{"formula": "RbGd2F7", "sg": "Cmmm", "xc": "r2SCAN", "single-crystal elastic constant C11 [GPa]": 136, "single-crystal elastic constant C12 [GPa]": 36.9, "single-crystal elastic constant C13 [GPa]": 12.5, "single-crystal elastic constant C22 [GPa]": 88.5, "single-crystal elastic constant C23 [GPa]": 11.6, "single-crystal elastic constant C33 [GPa]": 153}
{"formula": "RbAc2US6", "sg": "R3", "xc": "r2SCAN+rVV10 shifted to the HSE06 gap", "computed absorption edge offset above Eg [eV]": 0.43, "E_onset (direct absorption, α = 10/μm) [eV]": 3.44, "direct absorption coefficient at 589 nm [per μm]": 0.00, "limiting efficiency of a 0.5-micrometre-thick solar cell based on the direct absorption spectrum [%]": 4.3}
{"formula": "TlH2I", "sg": "Pmmn", "xc": "r2SCAN+rVV10", "effective mass of electrons in the layer plane [m_0]": 0.30, "density-of-states mass of conduction electrons [m_0]": 1.3, "CB effective density of states at 300 K [cm^-3]": 3.5e+19, "ΔE to next CB [eV]": 0.00, "mh [m_0]": 0.58, "in-plane mh* [m_0]": 0.39}
{"formula": "K4TlCl5", "sg": "Immm", "xc": "r2SCAN+rVV10", "thallium electric field gradient (Vzz) [×10²¹ V/m²]": -2.95, "(Vxx − Vyy)/Vzz at the Tl site": 0.58}
{"formula": "Ca5MgIn6", "sg": "Immm", "xc": "r2SCAN", "5s-projected electron count per In site in the occupied bands": 1.5, "band center ε_5s − EF of occupied In states [eV]": -5.32, "5p-projected electron count per In site in the occupied bands": 2.7, "band center ε_5p − EF of occupied In states [eV]": -1.86}
{"formula": "Ba2MgSe3", "sg": "Pnma", "xc": "r2SCAN+rVV10", "magnesium electric field gradient (Vzz) [×10²¹ V/m²]": 0.24, "(Vxx − Vyy)/Vzz at the Mg site": 0.83, "magnitude of CQ(Mg) [MHz]": 1.14, "highest nuclear quadrupole resonance frequency of magnesium [MHz]": 0.311}
{"formula": "SmIrGe2", "sg": "Immm", "xc": "r2SCAN", "interband ε2 at 3 eV": 14, "interband ε2 at 5 eV": 11}
{"formula": "Gd3Ga5O12", "sg": "Ia-3d", "xc": "r2SCAN", "mean Bader atomic volume of gadolinium [Å³]": 13.8, "mean Bader atomic volume of gallium [Å³]": 8.1, "mean Bader atomic volume of oxygen [Å³]": 12.9}